DFT results

Dy6Ni2Pb [Immm] was studied in r2SCAN meta-GGA, where its width of the hyperbolic energy window equals 0.00 eV, its metric chroma (C*) equals 3, its CIE L* equals 76, its redness (a*) equals 3, its CIELAB b* equals 1 and its smallest principal plasma frequency ħω_p equals 1.60 eV.
Within r2SCAN meta-GGA, vanadium carbide (V₃C) [#63] is found to have a mass per unit volume of 6.38 g/cc, an energy above the lowest-energy combination of other phases of 29 meV/atom, a cohesive energy (E_coh) of 5.81 eV/atom and a DOS(E_F) of 0.46 per eV per atom.
Within Boltzmann equation in r²SCAN+U, Cu1 O6 Sr2 Te1 [#87] is found to have a relative contribution of phonon coherences to the lattice thermal conductivity at 300 K (BTE, r2SCAN+U) of 13.00 % and an average phonon linewidth-to-frequency ratio at 300 K from the Boltzmann transport equation with r2SCAN+U of 4.00 %.
Within HSE06 hybrid DFT, C2 Hf1 N4 [#60] is found to have a theoretical smallest direct gap of 3.79 eV, a mass per unit volume of 3.72 g/cc and an energy above the lowest-energy combination of other phases of 42 meV/atom.
intermetallic MoPd₃ [#166] was studied in r2SCAN meta-GGA, where its mass per unit volume equals 11.49 g/cc, its energy above the lowest-energy combination of other phases equals 55 meV/atom, its cohesive energy (E_coh) equals 4.50 eV/atom and its DOS(E_F) equals 1.18 per eV per atom.
Within HSE06 hybrid DFT, Ba6ThO8 [Fm-3m] is found to have a theoretical band gap E_g of 4.09 eV.
Within r2SCAN meta-GGA, hafnium palladium carbide (Hf₄PdC₃) [#166] is found to have an atomic volume of 14.1 A^3/atom.
a (0001)-oriented B2 O6 Sn1 Zn1 surface [#148] was studied in r2SCAN meta-GGA, where its γ_surf equals 0.93 J/m².
Within r2SCAN meta-GGA, iron gallium silicide (Fe₃GaSi₂) [#164] is found to have an atomic volume of 10.6 A^3/atom.
Within r2SCAN meta-GGA, a (110)-oriented chalcopyrite AgAlS₂ surface is found to have an IP of 6.30 eV.
Within r2SCAN meta-GGA, intermetallic MnFe₂Ga₃ [#12] is found to have a mass per unit volume of 7.85 g/cc, an energy above the lowest-energy combination of other phases of 13 meV/atom, a cohesive energy (E_coh) of 3.66 eV/atom and a DOS(E_F) of 0.43 per eV per atom.
Within DD-r²SCANH with spin-orbit coupling, C1 Ga3 N3 Si1 [#6] is found to have a theoretical band gap E_g of 4.37 eV.